Computed values

We ran BEEF-vdW on LaYTl2Te2S2 in P2/m and found that its volume is 34.2 Å³ per atom.
We ran DFT-r2SCAN on CaPd2AsP3 in Imm2 and found that its density is 5.032 g/cm³, its mean distance to the nearest neighbour is 2.377 Å, its lattice constant a is 5.459 Å, its lattice constant b is 7.062 Å, its lattice constant c is 7.203 Å and its mean distance from P to its 4 nearest neighbours is 2.298 Å.
We ran DFT-r2SCAN on In3Ga2AlP2As4 in P1 and found that its hole mass (harmonic mean over directions) is 0.218 m_e, its highest zone-centre vibration of the computed cell is 392.3 cm⁻¹ and its energy of mixing from Ga5AlP2As4 and In5AlP2As4 in the R3 structure is 9.752 meV/atom.
We ran AM05 on Ru2CoCu intermetallic in R-3m (remark: doubtful) and found that its net moment is 0.23 μB per atom.
When CH5NO2 in Pc (pressure: 3 GPa) is calculated with HSE06+D3(BJ), the theoretical smallest direct gap is 6.226 eV.
We ran HLE16 on Mg2CdZnO4 in Amm2 and found that its mean electron mass is 0.40 electron masses.
We ran rVV10 on ZrSn2S3Se3 in R3 and found that its volume is 25.6 Å³ per atom.
When zinc thorium nitride (ZnThN2) in Pmmn is calculated with rVV10+SOC, the energy of formation is -0.94 eV per atom.
We ran optB88-vdW on NaRa2O6Br in Fm-3m (-1.5% biaxial strain in the (001) plane) and found that its energy relative to the unstrained cell is 3.578 meV/atom and its mean in-plane stress, positive in tension is -2.430 GPa.
When NiAs-type AlP in P63/mmc (pressure: 2 GPa) is calculated with TPSS, the theoretical band gap is 0.00 eV. Experimentally, AlP (phase not stated) at ambient pressure has a band gap of 2.45 eV (approximate).
When Cu2ZnBr4 in P-42m (at 3 GPa) is calculated with GFN1-xTB (tight binding), the lowest optical phonon at the zone centre (negative if imaginary) is 50.30 cm⁻¹.
When indium gallium antimonide (InGaSb2) in P3m1 is calculated with DFT-PBEsol, the shear modulus (Hill average) is 24.15 GPa, the Young's modulus (Hill average) is 61.66 GPa, the elastic constant C11 is 79.72 GPa, the elastic constant C12 is 31.64 GPa, the elastic constant C13 is 23.32 GPa and the elastic constant C33 is 98.40 GPa.